We ran HSE on interstitial H near the interface of a-SiO2 on a-InGaZnO4 (interface model 2) (site in a-SiO2 at 1.5 Å from interface no. 1, coordinated by 1 O in the +1 state and by 1 O in the -1 state) (remark: one site in one model; shallow levels aren't counted; its depth differs with its charge) and found that its stable charge q between the valence and conduction band edges of a-InGaZnO4 is 1 e.

When V_O with 2 added F near the a-Al2O3/a-InGaZnO4 interface (2.5 Å from interface 2 on the amorphous InGaZnO4 side) is calculated with r²SCAN (remark: one site in one model; shallow levels aren't counted), the stable charge q between the valence and conduction band edges of a-InGaZnO4 is 0.00 e.